We ran G0W0@ωB97X-D3(BJ)//ωB97X-D3(BJ) on gaseous HfOI2 (name: diiodooxohafnium) (remark: not checked against measurements) and found that its ionization energy of occupied level 1, counted from the highest, degenerate levels grouped is 10.1 eV, its ionization energy of occupied level 2, counted from the highest, degenerate levels grouped is 10.4 eV, its ionization energy of occupied level 3, counted from the highest, degenerate levels grouped is 10.6 eV, its ionization energy of occupied level 4, counted from the highest, degenerate levels grouped is 10.9 eV, its ionization energy of occupied level 5, counted from the highest, degenerate levels grouped is 11.8 eV and its ionization energy of occupied level 6, counted from the highest, degenerate levels grouped is 12.0 eV.

We ran HSE06 on r2SCAN geometries on a Ga atom (bonded to 4 O; 2.99 Å from the defect) at interstitial H (charge -1; as H on metal; nearest metals Ga at 1.6 Å, Ga at 1.8 Å, Ga at 2.8 Å, Ga at 2.9 Å and Ga at 3.0 Å) in Ga₂O₃ (amorphous) (remark: such values missed their lab check; a learned potential made the glass; usually not the lowest form at this charge) and found that its C_Q (e²qQ/h) of ⁷¹Ga is 22.4 MHz.

When the hydrogen–oxygen complex (Hᵢ–Oᵢ) in zinc-blende SiGe (atomically ordered alloy, net magnetization 0 μB/cell (q = +1), 1 μB/cell (q = 0), metastable structure at q = +1) is calculated with HISS (remark: one charge is never the lowest (negative U); this method missed its lab check), the (+1/0) donor level above the valence band is 0.95 eV and the (+1/0) donor level below the conduction band is 0.40 eV.

When the barium–lithium complex (Ba_Hf–Liᵢ) in m-HfO₂ (charge 0, spin 1/2, about C1 symmetry, nucleus: Ba with 8 O at 2.37 to 3.21 Å, part of the defect, 4.41 Å from the atom with the most spin) is calculated with PBEsol on HSE06 geometries (remark: this charge is never the stable one), the e²qQ/h of ¹³⁷Ba is -110 MHz and the Voronoi spin population of the atom is 0.017 electrons.

When an In atom (bonded to 6 O; 3.33 Å from the defect) at an O vacancy holding two H (charge 0; as two H on metals; the missing O was bonded to 3 In and 1 Zn; nearest metals Zn at 1.9 Å, In at 2.1 Å, In at 2.2 Å, In at 2.8 Å and In at 3.0 Å) in a-InZnO (In:Zn = 1:1) is calculated with DFT-r2SCAN (remark: such values missed their lab check, which had only other elements; a learned potential made the glass), the ¹¹⁵In C_Q is 237 MHz and the electric field gradient asymmetry parameter is 0.26.

We ran DFT-HSE06 on polar orthorhombic (Pca21) ZrO2 with Zn on 6.25% of the cation sites and W on 6.25% of the cation sites (stress-free, one quasi-random Zr28Zn2W2O64 cell, single domain, axis 1 the long one and 3 along the polarization as counted from fluorite) (remark: not checked against measurements) and found that its d33 is -2.3 pm/V, its d31 is -11.5 pm/V, its d32 is -2.9 pm/V, its d15 is -7.6 pm/V, its d24 is 7.3 pm/V and its d33,f with in-plane substrate clamping, along c is -5.10 pm/V.

We ran non-spin-polarized r2SCAN+rVV10//rev-vdW-DF2 on the bond scission of adsorbed CH₃CH₂CH₂CH₂ that gives CH₃CH₂CHCH₂* and H* on rhodium (100) (remark: the same calculation in rev-vdW-DF2 missed its lab check; these minima needn't be the lowest) and found that its ETS − E_min, with min the local minimum just before the transition state is -0.006 eV and its reverse activation energy relative to the adjacent product-side local minimum is 0.664 eV.

We ran r2SCAN-D4//ωB97X-D3(BJ) on the formation of RuH(CH₂CHCHCH₂)(GeH₃)(CO)₂ from Ru(CH₂CHCHCH₂)(CO)₂ and GeH₄ by gas-phase oxidative addition (remark: the same calculation in ωB97M-V missed its lab check on transition metals' reaction enthalpies; a species has a lower, rearranged form) and found that its 298 K reaction enthalpy is -103.6 kJ/mol.